Calculated properties

antipolar orthorhombic (Pbca) ZrO2 with Si on 3.12% of the cation sites and uncompensated vacancies on 1.56% of the O sites (stress-free, one quasi-random Zr31SiO63 cell) was studied in HSE06 on r²SCAN+rVV10 geometries (remark: not checked against measurements), where its energy relative to the polar Pca21 phase equals 0.5 meV per formula unit. Hf₀.₅Zr₀.₅O₂ + 3.12 at.% Be (cation basis), orthorhombic Pbca, antipolar, with 1.56% of O sites empty to balance the dopant charge (unstressed, disorder represented by a single Zr₁₆Hf₁₅BeO₆₃ quasirandom cell) was studied in HSE06 on r²SCAN+rVV10 geometries (remark: not checked against measurements), where its energy relative to the polar Pca21 phase equals 0.6 meV per formula unit. Within LDA, tetragonal (P42/nmc) Hf₀.₅Zr₀.₅O₂ doped with V on 12.5% of the cation sites and charge-compensating vacancies on 3.12% of the cation sites (unstressed, disorder represented by a single Zr₁₄Hf₁₃V₄O₆₄ quasirandom cell) (remark: the same calculation in r2SCAN+rVV10 missed its lab check; the tetragonal cell is distorted, and is tetragonal only on average) is found to have an energy relative to the polar Pca21 phase of -27.9 meV per formula unit. Within GGA-PBEsol, monoclinic (P21/c) Hf0.5Zr0.5O2 with B on 6.25% of the cation sites and compensating vacancies on 1.56% of the O sites (stress-free, one quasi-random Hf15Zr15B2O63 cell) (remark: not checked against measurements) is found to have an energy relative to the polar Pca21 phase of -56.2 meV per formula unit. non-polar orthorhombic (Pbcn) HfO2 with Ce on 6.25% of the cation sites, with the dopants filling adjacent cation planes in turn, normal to the polar phase's c axis (variable-cell relaxation to zero stress, Hf₃₀Ce₂O₆₄ supercell) was studied in GGA-PBEsol (remark: not checked against measurements), where its energy relative to the polar Pca21 phase equals 61.8 meV per formula unit. antipolar orthorhombic (Pbca) ZrO2 with Bi on 18.8% of the cation sites and compensating vacancies on 4.69% of the O sites (stress-free, one quasi-random Zr26Bi6O61 cell) was studied in HSE06 on r²SCAN+rVV10 geometries (remark: not checked against measurements; a more distorted form of the stress-free polar phase is lower), where its energy relative to the polar Pca21 phase equals 12.0 meV per formula unit. Within GGA-PBEsol, antipolar orthorhombic (Pbca) HfO2 with Gd on 12.5% of the cation sites, Ge on 6.25% of the cation sites and compensating vacancies on 3.12% of the O sites (stress-free, one quasi-random Hf26Gd4Ge2O62 cell) (remark: not checked against measurements; a more distorted form of the stress-free antipolar phase is lower) is found to have an energy relative to the polar Pca21 phase of 4.5 meV per formula unit. Within GGA-PBEsol, P21/c ZrO₂ with 9.38% of the cations replaced by Ba, charge-balanced by O vacancies at 4.69% site concentration (unstressed, disorder represented by a single Zr₂₉Ba₃O₆₁ quasirandom cell) (remark: not checked against measurements; the polar phase is strongly distorted) is found to have an energy relative to the polar Pca21 phase of 0.6 meV per formula unit.